Within r²SCAN+U+rVV10, VSbO4Se (P21) is found to have a volumetric mass density of 5.04 g/cc and a ΔE vs. competing phases of 77 meV atom⁻¹. Sr4ScHO5 (R-3m) was studied in r2SCAN, where its volumetric mass density equals 4.45 g/cc and its atomization energy per atom equals 5.32 eV/atom. Within r²SCAN+U, ZnNi2GeO5 (Cmcm) is found to have a volumetric mass density of 6.20 g/cc and a ΔE vs. competing phases of 35 meV atom⁻¹. Within r2SCAN, RhTa (P4/mmm) is found to have a volumetric mass density of 15.10 g/cc, an atomization energy per atom of 7.20 eV/atom and a D(EF) of 0.706 per eV per atom. Within r2SCAN, Ca2SnSiTe6 (C2/m) is found to have a volumetric mass density of 4.85 g/cc, a ΔE vs. competing phases of 61 meV atom⁻¹, an atomization energy per atom of 3.38 eV/atom and a D(EF) of 0.20 per eV per atom. In2SbTe5 (P1) was studied in r²SCAN+rVV10, where its volumetric mass density equals 5.87 g/cc, its ΔE vs. competing phases equals 27 meV atom⁻¹, its atomization energy per atom equals 2.85 eV/atom and its D(EF) equals 0.05 per eV per atom. Sr2LaAlO5 (C2) (no spin) was studied in r²SCAN+U, where its volumetric mass density equals 5.61 g/cc. Cu5InTe4 (P-1) was studied in r²SCAN+rVV10, where its volumetric mass density equals 6.77 g/cc, its ΔE vs. competing phases equals 27 meV atom⁻¹, its atomization energy per atom equals 3.48 eV/atom and its D(EF) equals 0.27 per eV per atom. Th2WSiN6 (R-3) was studied in r2SCAN, where its volumetric mass density equals 10.97 g/cc, its ΔE vs. competing phases equals 148 meV atom⁻¹ and its atomization energy per atom equals 6.65 eV/atom. ReFeNi2 (P4/mmm) was studied in r2SCAN, where its volumetric mass density equals 12.68 g/cc, its atomization energy per atom equals 5.22 eV/atom and its D(EF) equals 1.109 per eV per atom. Within r²SCAN+U, CoRuBO5 (C2/c) is found to have a volumetric mass density of 5.43 g/cc and a ΔE vs. competing phases of 101 meV atom⁻¹. Within r²SCAN+rVV10, CoS (R3m) (ISPIN = 1) is found to have a volumetric mass density of 5.85 g/cc, an atomization energy per atom of 4.42 eV/atom and a D(EF) of 0.661 per eV per atom. Experiment gives CoS (P63/mmc) a density of 5.95 g/cm³ and a cohesive energy of 4.1 eV per atom.